Formula; Method; Remark; Excess energy of Sb on a substitutional site over the most favorable Sb configuration there [eV]; ΔE(Sb_Ru–V_Ru) vs. the lowest-energy Sb configuration there [eV]
Sb diffusion along the (10-12)[1-210] symmetric tilt grain boundary in hcp Ru; DFT-r2SCAN; this method missed its lab check; 0.00; 0.87